Simulation summary

compound	system	theory	remark	result
Ca-Zr co-doped h-BN-like AlN (16.7% Ca, 16.7% Zr of cation sites), constrained to be planar	lattice-matched in plane to wurtzite (0001), biaxially strained by +3%, one SQS supercell (Al32Ca8Zr8N48)	r2SCAN+rVV10	-	mean net Bader charge of Al 2.50 e; mean net Bader charge of Ca 1.39 e; mean net Bader charge of Zr 2.29 e; mean net Bader charge of N -2.28 e
polar orthorhombic (Pca2_1) HfO2, Al on 6.25% of cation sites, Gd on 6.25% of cation sites, compensating O vacancies on 3.12% of O sites	zero stress, one Hf28Al2Gd2O62 special quasirandom structure (SQS)	r2SCAN+rVV10	the polar phase is strongly distorted	mean net Bader charge of Al 2.59 e; mean net Bader charge of Hf 2.72 e; mean net Bader charge of Gd 2.22 e; mean net Bader charge of O -1.39 e
ZB AlN containing 4.17% strontium and 4.17% hafnium (cation basis)	zero stress, one Al44Sr2Hf2N48 special quasirandom structure (SQS)	r2SCAN+rVV10	-	mean net Bader charge of Al 2.49 e; mean net Bader charge of Hf 2.30 e; mean net Bader charge of Sr 1.38 e; mean net Bader charge of N -2.43 e
wurtzite-structure Al0.75Sc0.25N containing 2.08 at.% magnesium and 2.08 at.% hafnium relative to total cations	zero stress, one Al34Sc12HfMgN48 special quasirandom structure (SQS)	r2SCAN+rVV10	-	mean net Bader charge of Al 2.50 e
Mg-W co-doped h-BN-like AlN (12.5% Mg, 4.17% W of cation sites), constrained to be planar	zero stress, one Al40Mg6W2N48 special quasirandom structure (SQS)	r2SCAN+rVV10	-	mean net Bader charge of Al 2.52 e; mean net Bader charge of Mg 1.71 e; mean net Bader charge of W 2.55 e; mean net Bader charge of N -2.42 e
layered hexagonal (held flat) AlN with Be on 12.5% of the cation sites and Ge on 12.5% of the cation sites	stress-free, one quasi-random Al36Be6Ge6N48 cell	r2SCAN+rVV10	-	mean net Bader charge of Al 2.52 e; mean net Bader charge of Ge 2.17 e; mean net Bader charge of Be 1.75 e; mean net Bader charge of N -2.38 e
AlN in the NaCl (B1) structure containing 6.25% magnesium and 2.08% molybdenum on the metal sites	zero stress, one Al44Mg3MoN48 special quasirandom structure (SQS)	r2SCAN+rVV10	-	mean net Bader charge of Al 2.54 e; mean net Bader charge of Mg 1.71 e; mean net Bader charge of Mo 2.39 e; mean net Bader charge of N -2.49 e
rock salt Al0.75Sc0.25N with P on 2.08% of the anion sites	stress-free, one quasi-random Al36Sc12PN47 cell	r2SCAN+rVV10	-	mean net Bader charge of Al 2.52 e; mean net Bader charge of Sc 1.89 e; mean net Bader charge of N -2.37 e; mean net Bader charge of P -2.34 e